Simulation summary

According to r2SCAN+rVV10//rev-vdW-DF2, the transfer of one hydrogen atom from CH3CH2I* to the surface, leaving CH2CH2I*, on Ir(111) initially covered with 1.9 EtCp groups/nm² (slab cell with a surface area of 1.61 nm²) (remark: the same calculation in rev-vdW-DF2 missed its lab check on clean surfaces' barriers; further bonds break past the saddle) has an activation energy from the adsorbed reactant of 0.29 eV and a reverse activation barrier from the separately adsorbed products of 0.35 eV.